Calculated properties

Calculations on the third transition state of the In-O bond rupture mechanism in the wet etching of In2O3 by aqueous HF2⁻ (cluster model InCl2(H2O)-OIn(OH)2(H2O)) (3 further explicit waters, etchant at 1 mol/L, a path on which the metal first binds the new group; at this point: 2 H transfers) with ωB97M-V/SMD//B3LYP-D4 yield a In-O Wiberg bond order (bond to the leaving group) of 0.26, an intrinsic atomic orbital charge on the central In of 1.36 e and an intrinsic atomic orbital charge on the leaving O of -0.78 e.